* α-cristobalite SiO2(101) at a single-silanol coverage of 4.9 groups/nm², etch step (*O)3SiH + HCl(g) → (*O)3SiCl + H2(g) (HCl replacing H), 1.63 nm² cell: HSE06-D3(BJ)//r²SCAN+rVV10 with a ωB97M-V cluster correction (remark: not checked against measurements) ΔE_ads prior to reaction (< 0 when bound) -0.48 eV, ΔE_rxn with reactants and products at infinite separation -0.91 eV, reaction energy ΔE_r (free reactants to adsorbed products, desorption excluded) -0.99 eV, desorption energy E_des of the volatile product 0.08 eV
* (2×1) Si(100) with one chlorine atom chemisorbed on each atom of the surface dimers, etch step (*Ge)2(*SiCl)SiCl + HCl(g) → (*Ge)(*SiCl)SiCl2 + *GeH (HCl breaking the Si-Ge back bond; Ge in place of two of the site's Si neighbours), 1.18 nm² cell: RPBE//r²SCAN+rVV10 (remark: not checked against measurements) ΔE_ads prior to reaction (< 0 when bound) 0.07 eV, reaction energy ΔE_r (product relative to isolated reactants) 1.05 eV
* β-Si3N4(0001) with 6.0 NH2 and 6.0 NH per nm², etch step (*N)2(*NH)Si(NH2) + HF(g) → (*N)(*NH)SiF(NH2) + *NH (HF breaking the Si-N back bond (to *N)), 1.50 nm² cell: ωB97M-V//r²SCAN+rVV10 with a CCSD(T) cluster correction (remark: not checked against measurements) ΔE_ads before reaction (negative if bound) -0.64 eV